Relaxed structures from a DFT study of Be on Ga's site at the threading screw (c-type) dislocation in GaN (P63mc)

They can include metastable forms and reference structures, such as a clean host or a free molecule. Learned potentials proposed many of the starting structures, and made any amorphous part.

The defect in the dipole's cell (BeGa335N336, charge -1), relaxed in r2SCAN:
672
Lattice="17.5781 -19.2567 2.5678 20.6375 19.2567 -2.5087 0 0 10.3674" pbc="T T T"
N 15.378 13.302 -1.389
N 16.965 10.536 -1.336
N 23.314 10.563 -1.303
N 24.897 13.328 -1.291
N 20.139 10.554 -1.241
N 18.545 13.314 -1.187
N 21.722 13.325 -1.16
N 23.293 16.093 -0.99
Ga 13.746 8.699 -0.915
Ga 26.525 8.728 -0.888
N 20.115 16.085 -0.946
Ga 15.343 11.453 -0.798
Ga 15.341 5.949 -0.656
Ga 24.923 5.987 -0.676
Ga 16.939 8.703 -0.681
Ga 23.331 8.728 -0.666
Ga 24.929 11.476 -0.732
Ga 20.135 8.718 -0.596
Ga 18.534 11.461 -0.617
Ga 21.732 11.471 -0.596
Ga 16.932 14.21 -0.571
Ga 18.539 5.963 -0.507
Ga 21.732 5.978 -0.51
Ga 20.127 14.214 -0.459
Ga 23.323 14.222 -0.509
N 4.248 3.244 -0.252
Ga 16.951 3.211 -0.325
Ga 20.141 3.224 -0.275
Ga 23.323 3.243 -0.341
Ga 18.515 16.959 -0.239
Ga 21.704 16.967 -0.224
Ga 12.199 0.458 0.021
Ga 15.384 0.463 -0.007
Ga 18.566 0.466 0.006
Ga 21.735 0.48 0.017
Ga 24.876 0.513 -0.004
N 32.809 3.21 0.002
N 7.495 3.232 0.059
N 9.265 0.387 0.234
Ga 2.632 2.294 0.23
Ga 23.378 -2.27 0.386
Ga 5.825 2.292 0.353
Ga 34.461 2.264 0.383
N 28.249 -3.17 0.492
Ga 13.83 -2.292 0.48
N 9.051 5.952 0.503
N 31.23 5.963 0.474
Ga 26.56 -2.24 0.624
Ga 31.256 2.24 0.647
N 29.581 3.206 0.644
N 10.617 8.706 0.698
N 29.658 8.729 0.735
Ga 24.972 -5.021 0.786
N 8.949 -3.148 0.776
N 10.738 3.216 0.809
Ga 32.875 5.018 0.849
N 7.432 -5.927 0.919
Ga 12.252 -5.03 0.906
Ga 10.638 -2.249 0.938
Ga 9.048 2.388 0.874
Ga 7.388 5.037 0.873
N 28.067 5.963 0.93
N 12.22 5.946 0.974
N 13.79 8.698 1.041
Ga 10.661 -7.773 1.139
Ga 26.558 -7.784 1.082
N 26.488 8.73 1.068
Ga 28.145 -5.001 1.192
N 31.378 -3.166 1.15
Ga 8.979 7.782 1.151
N 15.389 11.441 1.156
N 24.902 11.495 1.224
N 5.815 -3.165 1.315
N 26.495 3.175 1.341
Ga 29.717 5.018 1.312
N 15.37 5.922 1.301
N 24.904 5.956 1.279
N 16.963 8.688 1.273
N 23.315 8.721 1.288
N 18.552 11.465 1.337
Ga 29.733 -7.79 1.449
Ga 9.069 -4.987 1.363
N 13.799 3.138 1.439
Ga 10.578 5.026 1.392
N 18.551 5.934 1.448
N 21.73 5.949 1.445
N 20.138 8.708 1.358
N 21.726 11.48 1.358
N 16.975 14.226 1.384
N 23.31 14.252 1.446
Ga 7.484 -7.772 1.497
N 34.517 -3.169 1.521
Ga 29.731 -2.204 1.54
Ga 12.158 7.788 1.539
Ga 28.12 7.801 1.544
N 20.138 14.237 1.495
N 16.971 3.166 1.632
N 23.332 3.184 1.617
Ga 13.752 10.537 1.649
Ga 31.323 -5.035 1.686
N 7.162 -0.371 1.663
N 28.246 0.359 1.725
N 20.152 3.18 1.681
Ga 26.528 10.565 1.716
N 18.547 16.995 1.715
N 21.713 17.003 1.73
Ga 5.88 -5.031 1.784
N 4.163 -0.39 1.806
Ga 28.128 2.296 1.842
Ga 26.532 5.055 1.816
Ga 15.343 7.783 1.841
Ga 24.933 7.811 1.848
Ga 15.367 13.257 1.843
Ga 7.4 -2.253 1.888
N 1.022 -0.408 1.854
N 32.874 -0.374 1.871
N 36.066 -0.41 1.923
N 15.413 0.395 1.949
Ga 13.748 5.028 1.87
Ga 16.948 10.527 1.894
Ga 23.336 10.56 1.927
Ga 24.931 13.318 1.936
N 12.251 0.29 1.977
N 18.588 0.418 1.962
N 21.773 0.426 1.975
N 24.975 0.415 1.961
Ga 18.543 7.791 1.998
Ga 21.738 7.805 2.002
Ga 20.14 10.548 1.989
Ga 18.542 13.289 2.042
N 29.535 -0.283 2.055
Ga 12.228 2.219 2.055
Ga 16.947 5.041 2.099
Ga 23.338 5.06 2.085
Ga 21.734 13.303 2.069
N 18.61 -16.021 2.248
Ga 4.25 -2.278 2.187
Ga 32.9 -2.292 2.154
N 2.619 2.353 2.187
Ga 20.144 5.051 2.164
Ga 23.323 16.059 2.237
N 15.397 -16.028 2.304
N 17.016 -2.338 2.277
N 20.208 -2.327 2.262
N 23.411 -2.323 2.346
Ga 8.805 0.344 2.31
Ga 15.379 2.286 2.318
Ga 24.939 2.313 2.286
N 34.445 2.344 2.344
N 5.803 2.382 2.303
Ga 20.128 16.044 2.281
N 13.838 -2.364 2.433
Ga 18.562 2.297 2.398
Ga 21.75 2.307 2.398
N 17.001 -13.285 2.498
N 20.211 -13.279 2.506
N 18.613 -5.074 2.481
N 21.809 -5.066 2.533
N 18.608 -10.542 2.574
N 17.016 -7.818 2.598
N 20.207 -7.811 2.585
N 15.422 -5.085 2.581
N 26.645 -2.338 2.603
Ga 2.601 0.467 2.589
Ga 5.716 0.478 2.584
N 31.233 2.422 2.637
N 13.789 -13.293 2.651
N 23.425 -13.287 2.69
N 15.404 -10.552 2.68
N 21.813 -10.543 2.681
N 25.008 -5.05 2.743
Ga 17.005 -0.459 2.7
Ga 20.181 -0.451 2.704
Ga 23.368 -0.436 2.734
Ga 34.481 0.444 2.69
Ga 31.363 0.543 2.691
Ga 37.655 0.457 2.667
Ga 17.016 -16.969 2.8
N 13.818 -7.819 2.793
N 23.408 -7.801 2.755
Ga 13.847 -0.464 2.752
Ga 26.575 -0.427 2.759
N 8.963 2.271 2.829
N 7.42 5.062 2.826
N 32.85 5.078 2.805
N 12.201 -10.54 2.908
N 25.015 -10.548 2.917
N 12.235 -5.093 2.86
N 10.681 -2.423 2.899
N 26.598 -7.797 3.04
Ga 18.616 -3.212 2.976
Ga 21.799 -3.199 3.016
Ga 4.199 3.222 2.975
Ga 15.423 -14.22 3.123
Ga 18.607 -14.212 3.056
Ga 21.787 -14.21 3.145
N 10.614 -7.774 3.098
Ga 15.447 -3.22 3.066
Ga 10.717 -0.537 3.107
N 9.029 7.769 3.109
Ga 17.029 -11.458 3.23
Ga 20.188 -11.451 3.234
Ga 18.614 -8.713 3.242
Ga 17.032 -5.981 3.198
Ga 20.204 -5.971 3.177
N 28.2 -5.061 3.151
Ga 24.998 -3.169 3.193
Ga 32.876 3.199 3.224
Ga 15.449 -8.716 3.338
Ga 21.778 -8.701 3.32
Ga 23.384 -5.945 3.312
N 9.013 -4.993 3.324
Ga 7.375 3.183 3.271
N 29.635 5.033 3.273
Ga 13.836 -11.467 3.384
Ga 23.376 -11.461 3.4
N 29.783 -7.798 3.406
Ga 13.861 -5.98 3.382
Ga 12.306 -3.245 3.364
N 10.625 4.972 3.354
Ga 24.964 -8.709 3.54
N 7.437 -7.756 3.455
N 29.931 -2.483 3.483
N 12.202 7.754 3.497
N 28.071 7.795 3.502
Ga 12.25 -8.706 3.569
Ga 26.552 -5.951 3.61
N 31.415 -5.088 3.636
N 13.788 10.53 3.605
Ga 10.657 -11.468 3.68
Ga 10.662 -5.936 3.726
N 5.847 -4.981 3.743
Ga 28.191 -3.233 3.715
Ga 8.975 5.928 3.728
Ga 31.294 5.945 3.699
N 26.491 10.564 3.672
N 7.43 -2.172 3.848
N 27.957 2.254 3.797
N 13.794 4.987 3.828
N 26.463 5.043 3.771
N 15.375 7.765 3.797
N 24.897 7.803 3.803
N 16.965 10.536 3.847
N 15.378 13.301 3.795
Ga 9.071 -8.696 3.901
Ga 28.143 -8.712 3.872
Ga 29.63 3.212 3.881
Ga 10.566 8.701 3.925
N 20.139 10.553 3.942
N 23.314 10.563 3.881
N 24.897 13.328 3.892
Ga 29.745 -5.968 4.037
Ga 9.082 -3.166 3.981
N 12.241 2.177 4
Ga 10.564 3.138 4.002
N 23.305 5.041 4.039
N 18.552 7.781 3.952
N 21.725 7.796 3.955
Ga 29.709 8.718 3.962
N 18.545 13.314 3.997
N 21.722 13.324 4.024
Ga 7.483 -5.931 4.146
N 32.986 -2.266 4.103
N 4.255 -2.232 4.144
Ga 29.727 -0.703 4.129
N 16.965 5.013 4.054
N 20.139 5.028 4.118
N 24.872 2.283 4.237
Ga 12.15 5.932 4.201
Ga 28.11 5.972 4.159
N 20.115 16.084 4.238
N 23.292 16.093 4.194
N 15.382 2.247 4.272
Ga 13.746 8.699 4.269
Ga 26.525 8.728 4.296
Ga 31.39 -3.306 4.401
N 18.558 2.265 4.353
N 21.726 2.276 4.352
Ga 15.343 11.453 4.386
Ga 5.898 -3.175 4.54
N 2.644 0.504 4.542
N 5.848 0.538 4.517
Ga 15.341 5.949 4.527
Ga 24.923 5.987 4.508
Ga 16.939 8.703 4.502
Ga 23.331 8.728 4.518
Ga 24.929 11.476 4.452
N 31.308 0.409 4.646
N 34.494 0.484 4.644
N 37.672 0.494 4.621
Ga 26.505 3.254 4.568
Ga 20.135 8.718 4.587
Ga 18.534 11.46 4.567
Ga 21.732 11.471 4.587
Ga 16.932 14.21 4.613
Ga 34.522 -3.228 4.747
N 13.777 -0.512 4.709
N 16.977 -0.493 4.655
N 20.158 -0.484 4.658
N 23.313 -0.48 4.687
N 26.4 -0.478 4.719
Ga 13.741 3.199 4.662
Ga 18.539 5.963 4.677
Ga 21.732 5.978 4.674
Ga 20.127 14.214 4.725
Ga 23.323 14.222 4.674
N 17.006 -16.916 4.757
Ga 23.323 3.243 4.843
N 18.601 -3.231 4.93
Ga 7.506 -0.401 4.902
Ga 28.008 0.509 4.928
N 4.246 3.25 4.933
Ga 16.951 3.211 4.859
Ga 20.141 3.223 4.909
Ga 18.515 16.958 4.945
N 18.604 -14.171 5.01
N 15.396 -3.24 5.022
N 21.804 -3.228 4.973
Ga 4.257 -0.445 5.039
Ga 21.704 16.967 4.959
N 15.408 -14.177 5.078
N 21.798 -14.16 5.099
N 20.21 -5.98 5.134
Ga 1.056 -0.456 5.082
Ga 32.893 -0.502 5.083
Ga 36.086 -0.471 5.148
N 10.465 -0.407 5.088
N 17.017 -11.433 5.187
N 20.199 -11.427 5.19
N 18.611 -8.704 5.18
N 17.01 -5.984 5.154
N 25.018 -3.217 5.155
Ga 12.199 0.457 5.206
Ga 15.385 0.462 5.177
Ga 18.566 0.465 5.19
Ga 21.735 0.479 5.201
Ga 24.875 0.513 5.181
N 7.494 3.233 5.243
N 32.81 3.211 5.186
N 13.807 -11.443 5.338
N 15.419 -8.703 5.294
N 21.803 -8.7 5.276
N 13.799 -5.967 5.338
N 23.419 -5.964 5.268
N 12.169 -3.209 5.328
N 23.409 -11.446 5.354
N 9.264 0.388 5.419
Ga 2.631 2.298 5.414
Ga 15.419 -16.052 5.531
Ga 18.602 -16.04 5.477
N 12.206 -8.703 5.526
N 25.011 -8.715 5.497
Ga 17.01 -2.294 5.507
Ga 20.193 -2.288 5.49
Ga 5.823 2.296 5.536
N 10.61 -11.464 5.637
N 26.619 -5.956 5.57
Ga 23.376 -2.272 5.572
Ga 34.463 2.268 5.567
Ga 17.017 -13.285 5.73
Ga 20.189 -13.277 5.739
N 10.594 -5.937 5.686
Ga 18.611 -5.05 5.711
N 28.249 -3.17 5.675
Ga 13.832 -2.294 5.666
N 9.05 5.952 5.687
N 31.23 5.963 5.658
N 28.195 -8.725 5.83
Ga 15.44 -5.056 5.815
Ga 21.785 -5.045 5.766
Ga 26.559 -2.241 5.808
Ga 31.257 2.241 5.831
N 29.582 3.206 5.828
Ga 13.837 -13.298 5.878
Ga 23.372 -13.295 5.917
Ga 15.433 -10.544 5.91
Ga 18.608 -10.51 5.882
Ga 21.784 -10.537 5.911
N 9.025 -8.7 5.858
Ga 17.05 -7.812 5.907
Ga 20.174 -7.807 5.895
N 10.617 8.706 5.881
N 29.659 8.729 5.919
Ga 13.851 -7.798 6.026
Ga 23.372 -7.79 5.988
N 29.79 -5.953 5.995
Ga 24.971 -5.022 5.972
N 8.949 -3.148 5.96
N 10.737 3.215 5.993
Ga 32.877 5.02 6.032
Ga 24.97 -10.551 6.145
Ga 12.247 -10.545 6.136
N 7.432 -5.927 6.103
Ga 12.253 -5.03 6.092
Ga 10.638 -2.249 6.122
Ga 9.047 2.388 6.058
Ga 7.387 5.038 6.056
N 28.067 5.963 6.114
N 12.219 5.946 6.157
N 13.79 8.698 6.225
Ga 10.661 -7.773 6.325
Ga 26.557 -7.783 6.268
N 31.378 -3.166 6.334
Ga 8.977 7.783 6.334
N 26.488 8.73 6.252
N 15.389 11.441 6.34
Ga 28.145 -5.001 6.376
N 24.902 11.495 6.407
Ga 9.069 -4.987 6.547
N 5.815 -3.165 6.499
N 26.495 3.174 6.525
Ga 29.717 5.018 6.495
N 15.37 5.921 6.484
N 24.904 5.956 6.463
N 16.963 8.688 6.457
N 20.138 8.707 6.541
N 23.315 8.721 6.472
N 18.552 11.465 6.521
N 21.726 11.48 6.541
Ga 29.733 -7.79 6.633
N 13.799 3.138 6.623
Ga 10.578 5.026 6.575
N 18.551 5.934 6.632
N 21.73 5.949 6.629
N 16.975 14.226 6.567
N 23.31 14.252 6.63
Ga 7.484 -7.772 6.682
N 34.517 -3.169 6.704
Ga 29.731 -2.204 6.723
Ga 12.157 7.788 6.722
Ga 28.12 7.802 6.728
N 20.138 14.237 6.679
N 7.163 -0.373 6.847
N 16.971 3.166 6.816
N 23.331 3.184 6.8
Ga 13.75 10.537 6.832
Ga 31.323 -5.035 6.87
N 28.246 0.359 6.909
N 20.152 3.18 6.865
Ga 26.529 10.565 6.899
N 18.547 16.994 6.898
N 21.713 17.002 6.914
Ga 5.88 -5.032 6.968
N 1.022 -0.409 7.038
N 4.164 -0.391 6.989
Ga 28.128 2.295 7.026
Ga 26.532 5.055 6.999
Ga 15.343 7.783 7.025
Ga 24.933 7.81 7.032
Ga 15.367 13.256 7.026
Ga 7.4 -2.254 7.072
N 32.874 -0.375 7.055
N 36.065 -0.411 7.107
N 15.413 0.394 7.133
N 18.588 0.418 7.146
N 24.974 0.413 7.145
Ga 13.748 5.027 7.053
Ga 16.948 10.527 7.077
Ga 23.336 10.56 7.11
Ga 24.932 13.318 7.12
N 29.535 -0.283 7.238
N 12.253 0.288 7.161
N 21.773 0.425 7.158
Ga 12.229 2.217 7.239
Ga 18.543 7.791 7.182
Ga 21.738 7.805 7.186
Ga 20.14 10.548 7.172
Ga 18.541 13.288 7.226
Ga 32.9 -2.292 7.338
Ga 16.947 5.041 7.283
Ga 20.144 5.05 7.348
Ga 23.338 5.059 7.269
Ga 21.735 13.303 7.253
N 18.61 -16.015 7.433
Ga 4.25 -2.278 7.371
N 20.207 -2.328 7.446
N 2.619 2.352 7.37
Ga 23.323 16.059 7.42
N 15.399 -16.022 7.488
N 17.018 -2.339 7.461
N 23.407 -2.328 7.531
Ga 8.807 0.343 7.492
Ga 15.379 2.285 7.502
Ga 24.938 2.312 7.469
N 34.445 2.342 7.527
N 5.803 2.381 7.486
Ga 20.128 16.043 7.465
N 13.843 -2.369 7.618
Ga 18.562 2.297 7.582
Ga 21.75 2.306 7.582
N 17.006 -13.267 7.684
N 20.206 -13.26 7.692
N 18.613 -5.073 7.661
N 21.795 -5.08 7.719
N 13.79 -13.291 7.835
N 18.607 -10.435 7.821
N 17.11 -7.87 7.845
N 20.112 -7.863 7.833
N 15.437 -5.099 7.767
N 26.643 -2.34 7.787
Ga 2.601 0.466 7.772
Ga 5.717 0.477 7.767
N 31.233 2.421 7.821
N 23.424 -13.284 7.874
N 15.402 -10.553 7.859
N 21.815 -10.544 7.86
N 23.39 -7.806 7.94
N 25.003 -5.053 7.927
Ga 13.849 -0.469 7.936
Ga 17.005 -0.461 7.884
Ga 20.181 -0.452 7.888
Ga 23.366 -0.439 7.918
Ga 26.574 -0.428 7.943
Ga 34.481 0.444 7.873
Ga 31.362 0.543 7.874
Ga 37.655 0.457 7.85
Ga 17.017 -16.965 7.984
N 13.836 -7.824 7.977
N 12.24 -5.096 8.044
N 8.963 2.27 8.013
N 7.421 5.062 8.01
N 32.849 5.077 7.989
N 12.202 -10.54 8.092
N 25.013 -10.549 8.101
N 10.683 -2.424 8.082
Ga 18.607 -14.2 8.239
N 26.592 -7.799 8.224
Ga 15.454 -3.233 8.248
Ga 18.616 -3.219 8.16
Ga 21.792 -3.21 8.199
Ga 4.2 3.221 8.157
Ga 15.429 -14.208 8.306
Ga 21.781 -14.198 8.328
N 10.62 -7.775 8.282
N 28.198 -5.062 8.335
Ga 10.718 -0.538 8.29
N 9.03 7.769 8.293
Ga 17.052 -11.415 8.409
Ga 20.165 -11.407 8.413
Be 18.61 -8.713 8.436
Ga 17.057 -6.024 8.378
Ga 20.179 -6.012 8.358
Ga 24.995 -3.172 8.377
Ga 32.876 3.199 8.407
Ga 15.497 -8.716 8.511
Ga 21.73 -8.701 8.495
Ga 23.374 -5.951 8.494
N 9.015 -4.994 8.508
Ga 12.309 -3.248 8.547
Ga 7.375 3.183 8.454
N 10.625 4.972 8.538
N 29.635 5.032 8.456
Ga 13.842 -11.463 8.568
Ga 23.369 -11.457 8.584
N 7.439 -7.756 8.639
N 29.781 -7.798 8.59
Ga 13.87 -5.985 8.563
Ga 24.951 -8.709 8.721
N 29.929 -2.484 8.666
N 12.202 7.754 8.681
N 28.071 7.795 8.685
Ga 12.264 -8.706 8.751
Ga 26.548 -5.952 8.793
N 31.414 -5.088 8.82
N 13.788 10.53 8.789
Ga 10.659 -11.467 8.863
Ga 10.665 -5.938 8.909
N 5.848 -4.982 8.926
Ga 28.189 -3.234 8.899
Ga 8.975 5.928 8.911
Ga 31.294 5.945 8.882
N 26.491 10.564 8.855
N 7.431 -2.173 9.031
N 27.957 2.254 8.981
N 13.794 4.987 9.011
N 26.463 5.043 8.955
N 15.375 7.765 8.981
N 24.897 7.804 8.986
Ga 9.075 -8.696 9.084
Ga 28.139 -8.712 9.055
Ga 29.63 3.211 9.064
N 18.552 7.781 9.135
N 21.725 7.796 9.139
Ga 10.567 8.701 9.108
Ga 29.709 8.718 9.145
Ga 29.744 -5.968 9.221
Ga 9.084 -3.167 9.164
N 12.241 2.177 9.184
Ga 10.564 3.138 9.185
N 16.965 5.013 9.237
N 23.305 5.041 9.222
Ga 7.484 -5.931 9.33
N 32.985 -2.267 9.286
N 4.256 -2.233 9.327
Ga 29.726 -0.704 9.312
N 20.139 5.029 9.301
Ga 28.11 5.972 9.342
N 24.872 2.284 9.42
Ga 12.15 5.932 9.384
N 15.382 2.247 9.456
N 18.558 2.265 9.536
N 21.727 2.276 9.536
Ga 31.389 -3.306 9.584
Ga 5.899 -3.176 9.723
N 2.644 0.502 9.725
N 5.849 0.536 9.7
N 16.977 -0.492 9.839
N 20.158 -0.483 9.842
N 31.307 0.408 9.829
N 34.493 0.482 9.827
N 37.672 0.492 9.805
Ga 13.741 3.199 9.845
Ga 26.505 3.254 9.752
N 17.006 -16.917 9.941
Ga 34.522 -3.228 9.93
N 13.777 -0.511 9.893
N 23.313 -0.479 9.87
N 26.4 -0.477 9.902
N 18.601 -3.228 10.116
Ga 7.507 -0.402 10.085
Ga 28.008 0.509 10.112
N 18.604 -14.172 10.194
N 15.394 -3.237 10.205
N 21.806 -3.226 10.156
Ga 4.258 -0.446 10.222
N 15.407 -14.179 10.262
N 21.799 -14.163 10.282
N 18.609 -8.703 10.268
N 17.008 -5.969 10.335
N 20.212 -5.964 10.315
N 25.019 -3.217 10.338
Ga 1.056 -0.458 10.266
Ga 32.892 -0.503 10.266
Ga 36.086 -0.472 10.332
N 10.465 -0.408 10.271
N 17.005 -11.44 10.367
N 20.211 -11.434 10.369
N 13.806 -11.444 10.524
N 23.41 -11.446 10.54
N 15.408 -8.708 10.47
N 21.813 -8.705 10.453
N 13.799 -5.966 10.521
N 23.419 -5.964 10.452
N 12.168 -3.209 10.511
Ga 15.419 -16.053 10.712
Ga 18.602 -16.041 10.659
N 12.205 -8.703 10.709
N 25.012 -8.715 10.679
Ga 17.009 -2.292 10.689
Ga 20.194 -2.286 10.672
N 10.61 -11.464 10.821
N 26.62 -5.956 10.753
Ga 17.016 -13.286 10.908
Ga 20.19 -13.278 10.916
N 10.594 -5.937 10.869
Ga 18.611 -5.046 10.892
Ga 21.787 -5.041 10.944
Ga 18.607 -10.498 10.967
N 9.024 -8.7 11.041
N 28.195 -8.725 11.013
Ga 17.057 -7.815 10.993
Ga 20.164 -7.811 10.979
Ga 15.438 -5.052 10.993
Ga 13.837 -13.298 11.061
Ga 23.372 -13.296 11.099
Ga 15.433 -10.542 11.09
Ga 21.784 -10.535 11.091
Ga 13.852 -7.798 11.204
Ga 23.372 -7.79 11.165
N 29.79 -5.953 11.178
Ga 24.971 -10.55 11.327
Ga 12.246 -10.545 11.318
